| compound | system | functional | remark | smallest-magnitude principal value of the ¹⁷O hyperfine tensor [MHz] | ¹⁷O HFC principal value A_ii (second largest in magnitude) [MHz] | principal component of A(¹⁷O) with the largest absolute value [MHz] | core-polarization contribution to the ¹⁷O isotropic hyperfine coupling constant [MHz] |
|---|---|---|---|---|---|---|---|
| monoclinic HfO₂ | W–Mg defect pair (WHf–MgHf), charge +1, spin 1/2, about C1 symmetry, nucleus: O with 3 Hf at 2.03 to 2.14 Å, 2.79 Å from the atom with the most spin | HSE06 | this charge is never the stable one | -0.34 | -0.66 | -20.5 | 5.46 |
| theta-Al₂O₃ | Al-site Mg (MgAl), charge 0, spin 1/2, on the Al site with 6 O at a mean 1.93 Å, about C1 symmetry, nucleus: O with 3 Al at 1.76 to 1.90 Å, 2.94 Å from the atom with the most spin | HSE06 | HSE06, which gave the structure, may spread the hole too far | 0.40 | 0.48 | -19.4 | 5.29 |